DFT results

optB88-vdW//rev-vdW-DF2 predicts that an adlayer of atomic N on Al/Ru-terminated RuAl(110) (1.01 nm² cell) (remark: not checked against measurements; the surface itself rearranges; may be far too high, as forms that rebuild the surface were set aside) has a ΔE<sub>f</sub> per adsorbate at 14.8 nm^-2 vs. N<sub>2</sub>(g), mean of -0.17 eV and a ΔE<sub>f</sub> per adsorbate at 15.8 nm^-2 vs. N<sub>2</sub>(g), mean of 0.64 eV.

optB88-vdW//rev-vdW-DF2 gives an adlayer of PtCp on Pt(111) (1.69 nm² cell) (remark: not checked against measurements) a ΔE<sub>f</sub> per adsorbate at 5.3 nm^-2 vs. Pt(s), CH<sub>4</sub>(g), H<sub>2</sub>(g), mean of 5.84 eV.